Simulation summary

Task: estimate the BEEF-vdW result for FeIr₃ (Pm3̄m) (-0.8% axial strain in the [001] direction).
Answer: D(E) averaged from about 0.4 eV below to about 0.4 eV above E_F 1.111 states/eV per atom, largest local spin magnetic moment μ_spin 2.699 μ_B, energy relative to the unstrained structure 0.905 meV per atom and uniaxial normal stress (compression negative) -2.484 GPa

Q: What does r²SCAN give for Mn3IrRhS8 (Cm) (at 4 GPa)?
A: The D(E) averaged from about 0.4 eV below to about 0.4 eV above E_F is 0.168 states/eV per atom, the near-E_F spin polarization is 51.50 % and the largest local spin magnetic moment μ_spin is 4.298 μ_B.